crystal; space group; method; remark; formation energy per atom [eV per atom]
AgBaMg2Si; I4mm; r2SCAN; -; -0.3
BiCaKO5Sr; Imm2; mBEEF; doubtful: it includes the strain energy of another functional's geometry; -2.1
Si2WZr2; P4/mbm; HSE06; doubtful: it includes the strain energy of another functional's geometry; -0.8
O5SSr2; C2; HSE06; doubtful: it includes the strain energy of another functional's geometry; -1.7
Au5CoIn4; Cm; PBEsol; -; -0.1
S3Zr2; R-3; MACE-MPA-0 (machine-learned potential); -; -1.6
BaFeTeO6; P312; r2SCAN; -; -1.8
Mg2AgGaS4; I-42m; LDA; doubtful: it includes the strain energy of another functional's geometry; -1.1
GeK2MgSe4; I-42m; PBEsol+D3(BJ); doubtful: it includes the strain energy of another functional's geometry; -0.9
ordered Si4Sn2.5Ge0.5C; Amm2; PET-OMAD-S (machine-learned potential); -; 0.3
Ag2HgSe4Sn; Pmn2_1; SevenNet-0 (machine-learned potential); -; -0.3
Al2Au4CuMg; R-3m; r2SCAN; -; -0.4